We ran r²SCAN on a (10-10) film of Zr2NiZn3 (about 9 Å thick (on the ordered crystal's own axes), with Hg for the outermost Zn) and found that its computed bandgap energy is 0.0 eV.

When the trigonal NiAuAgIn₂(11-20) surface (space group P3m1, No. 156) (8.8 Å thick) is calculated with HISS, the computed bandgap energy is 0.0 eV.

When rhombohedral Pd₃Ge₄ (space group R-3m, No. 166) is calculated with DFT-LDA, the computed bandgap energy is 0.0 eV.

We ran GGA-PBEsol on the rhombohedral Cd₄ZnS₅(11-20) surface (space group R3m, No. 160) (6.1 Å thick) and found that its computed bandgap energy is 1.8 eV.

We ran HSE on a slab cut parallel to the (110) plane of HfTiMnRh (thickness ~9 Å, Co replacing the outermost Mn atoms) and found that its computed bandgap energy is 0.0 eV.

We ran r²SCAN on a slab cut parallel to the (10-10) plane of Y₃NiIn₅ (roughly 13 angstroms thick, using the ordered phase's crystallographic axes, outermost indium atoms replaced by thallium) and found that its computed bandgap energy is 0.0 eV.

When the (110) surface of Zr4Al (space group I4/m) (5.0 Å film) is calculated with r²SCAN+SOC, the computed bandgap energy is 0.0 eV.

When tetragonal LaAg₂SnGe (space group I4mm, No. 107) is calculated with OFR2, the computed bandgap energy is 0.0 eV.

When cubic MgAgP (space group F-43m, No. 216) is calculated with r²SCAN, the computed bandgap energy is 0.5 eV.

We ran HSE on the orthorhombic ScAu₃(100) surface (space group Pmmn, No. 59) (4.8 Å thick) and found that its computed bandgap energy is 0.0 eV.

When the rhombohedral CsO₃Br(11-20) surface (space group R3m, No. 160) (12.9 Å thick) is calculated with HSE, the computed bandgap energy is 6.1 eV.

When cubic Ti₃SnC (space group Pm-3m, No. 221) is calculated with HSEsol, the computed bandgap energy is 0.0 eV.

When SrCaAg2As2 (space group P-3m1) is calculated with r²SCAN (remark: doubtful: the gap is so narrow that the bands may be crossed or inverted), the computed bandgap energy is 0.1 eV.

When a slab cut parallel to the (001) plane of Ti₄CSb₂ (roughly 14 angstroms thick, using the ordered phase's crystallographic axes, outermost titanium atoms replaced by hafnium) is calculated with GGA-PBEsol, the computed bandgap energy is 0.0 eV.

When tetragonal BaSn₂Ge₂ (space group I4/mmm, No. 139) is calculated with HSEsol, the computed bandgap energy is 0.0 eV.

When the tetragonal AgZn₂Ga(110) surface (space group P4/mmm, No. 123) (9.6 Å thick) is calculated with HISS, the computed bandgap energy is 0.0 eV.

We ran M06-HF on cubic Na₃TeF (space group Pm-3m, No. 221) and found that its computed bandgap energy is 7.8 eV.

We ran M06-2X on MgZn2HgSTe3 (space group Amm2) and found that its computed bandgap energy is 3.4 eV.

We ran GGA-PBEsol on hexagonal Sc₁₆SeS (space group P-62m, No. 189) and found that its computed bandgap energy is 0.0 eV.

When the (010) surface of TiAlV2C4 (space group C2/m) (5.9 Å film) is calculated with DFT-LDA, the computed bandgap energy is 0.0 eV.

We ran DD-RSH-CAM on tetragonal AuAsO₄ (space group I-4, No. 82) and found that its computed bandgap energy is 5.0 eV.

When the tetragonal Ni₈P(110) surface (space group I4/mmm, No. 139) (10.3 Å thick) is calculated with HSE, the computed bandgap energy is 0.0 eV.

When monoclinic HfZr₂TiC₂N₂ (space group C2/m, No. 12) is calculated with SOGGA, the computed bandgap energy is 0.0 eV.

When the orthorhombic Zr₆IrCu₅(010) surface (space group Cmmm, No. 65) (20.4 Å thick) is calculated with HSE, the computed bandgap energy is 0.0 eV.